Calculated properties

ScAsO3 (R3m)
functional: G0W0@r²SCAN, before the exciton
calculated band gap by G0W0, before the exciton: 6.41 eV

MgPtO3 (R3c)
functional: G0W0@r²SCAN, before the exciton
calculated band gap by G0W0, before the exciton: 2.69 eV

C6H8N4S (C2/c)
functional: G0W0@r²SCAN, before the exciton
calculated band gap by G0W0, before the exciton: 5.16 eV

TlDyS2 (R-3m)
functional: G0W0@r²SCAN, before the exciton
remark: 4f levels left out
calculated band gap by G0W0, before the exciton: 2.56 eV

ZnBeO2 (I-42d)
functional: G0W0@r²SCAN, before the exciton
calculated band gap by G0W0, before the exciton: 5.48 eV

Ba2SrWO6 (C2/m)
functional: G0W0@r²SCAN, before the exciton
calculated band gap by G0W0, before the exciton: 4.81 eV

monoclinic aluminum orthoniobate (C2/m)
functional: G0W0@r²SCAN, before the exciton
calculated band gap by G0W0, before the exciton: 6.06 eV

Zr3GeO8 (I-42m)
functional: G0W0@r²SCAN, before the exciton
calculated band gap by G0W0, before the exciton: 6.16 eV

CeTeO5 (C2/c)
functional: G0W0@r²SCAN, before the exciton
calculated band gap by G0W0, before the exciton: 4.26 eV

MgZnSe2 (Pmn21)
functional: G0W0@r²SCAN, before the exciton
calculated band gap by G0W0, before the exciton: 3.54 eV

HfGe2O6 (C2/c)
functional: G0W0@r²SCAN, before the exciton
calculated band gap by G0W0, before the exciton: 6.95 eV

Rb2BaCl6 (P-1)
functional: G0W0@r²SCAN, before the exciton
calculated band gap by G0W0, before the exciton: 5.33 eV

trisodium orthovanadate (Pmn21)
functional: G0W0@r²SCAN, before the exciton
calculated band gap by G0W0, before the exciton: 7.04 eV

pyrochlore Y2Ge2O7 (Fd-3m)
functional: G0W0@r²SCAN, before the exciton
calculated band gap by G0W0, before the exciton: 5.83 eV

argutite (germanium(IV) oxide)
functional: G0W0@r²SCAN, before the exciton
calculated band gap by G0W0, before the exciton: 4.40 eV

BaAl2Sb2O7 (R32)
functional: G0W0@r²SCAN, before the exciton
calculated band gap by G0W0, before the exciton: 5.70 eV